WReSeS₃, 2D form, uniaxial strain of +1% parallel to the shortest primitive vector by DFT (r2SCAN) => transverse in-plane strain ε_trans -0.232 %